Q: What does MACE-MPA-0 (machine-learned potential) give for HgCd₆Te₇ (I4̄m2, no. 119)?
A: The formation energy is -0.45 eV/atom.

Task: estimate the DFT-LDA result for TaSn₃S₇Te (P3m1, no. 156) (remark: doubtful: it includes the strain energy of another functional's geometry).
Answer: formation energy -0.42 eV/atom

Task: estimate the PET-OMat-S (machine-learned potential) result for Zn₂HgSe₃ (P1, no. 1).
Answer: formation energy -0.39 eV/atom

Task: estimate the r2SCAN+rVV10 result for C16H14IN3Se2 (P1).
Answer: formation energy 0.04 eV/atom

Task: estimate the r2SCAN meta-GGA result for Mn₂IrNi₃Ga₂ (P4̄m2, no. 115).
Answer: formation energy -0.43 eV/atom

Task: estimate the WC result for Ti₅Pt₃ (P4̄m2, no. 115) (remark: doubtful: it includes the strain energy of another functional's geometry).
Answer: formation energy -0.84 eV/atom

Q: What does rVV10 give for ZrTi4Te10 (P-3m1)?
A: The formation energy is -0.68 eV/atom.

Task: estimate the MACE-MPA-0 (machine-learned potential) result for PbSe₂ (Fm3̄m, no. 225).
Answer: formation energy 0.08 eV/atom

Q: What does DFT (PBEsol) give for ZnHg₄S₅ (P3m1, no. 156)?
A: The formation energy is -0.28 eV/atom.

Task: estimate the DFT (PBEsol) result for KNaNb₂O₆ (Amm2, no. 38).
Answer: formation energy -2.62 eV/atom

Task: estimate the DFT (PBEsol) result for Ca₂Ta₂O₇ (C2/m, no. 12).
Answer: formation energy -3.09 eV/atom

Q: What does r2SCAN meta-GGA give for CuBaOH (P4/nmm)?
A: The formation energy is -1.24 eV/atom.

Task: estimate the MACE-MPA-0 (machine-learned potential) result for NbCo₃NiAg (Cm, no. 8) (Cm order with 33% unlike pairs).
Answer: formation energy -0.02 eV/atom

Task: estimate the OFR2 result for Nb₃C₂N (Immm, no. 71).
Answer: formation energy -0.89 eV/atom

Q: What does HSE06 hybrid DFT give for NbTa₂Fe₃ (P4/mmm, no. 123)?
A: The formation energy is 0.09 eV/atom.

Task: estimate the DFT-LDA result for Mg4RuCu3 (P4/mmm) (remark: doubtful: it includes the strain energy of another functional's geometry).
Answer: formation energy -0.01 eV/atom

Q: What does rev-vdW-DF2 give for Hf2NbSe3Te3 (P3m1)?
A: The formation energy is -0.90 eV/atom.

Task: estimate the DFT (PBEsol) result for RbCuInF₆ (P312, no. 149).
Answer: formation energy -2.23 eV/atom

Task: estimate the PET-MAD-S 1.6 (machine-learned potential) result for Au2CuIn (Fm-3m).
Answer: formation energy -0.09 eV/atom

Task: estimate the DFT (PBEsol) result for Ti₆Y₂N (P3̄m1, no. 164).
Answer: formation energy -0.32 eV/atom

Q: What does PET-OMat-S+D3(BJ) (machine-learned potential) give for AgScSeTe (R3m, no. 160)?
A: The formation energy is -0.77 eV/atom.

Q: What does HSE06 hybrid DFT give for ScAuSn (P6̄2m, no. 189)?
A: The formation energy is -0.67 eV/atom.

Q: What does HSE06 hybrid DFT give for Ge₅MoRh₄ (P4/mmm, no. 123)?
A: The formation energy is -0.36 eV/atom.

Task: estimate the MS-PBEl result for MgNb₂Pt₄Zn (R3̄m, no. 166) (remark: doubtful: it includes the strain energy of another functional's geometry).
Answer: formation energy -0.56 eV/atom